Q: What does r2SCAN+rVV10 give for PdAlTe2 (R3m, No. 160)?
A: The DOS-weighted average of E − EF over occupied Te 5p states is -2.89 eV.

Q: What does r2SCAN+rVV10 give for Cs4KNaSb2 (P-6m2, No. 187)?
A: The effective mass of electrons is 0.21 m0.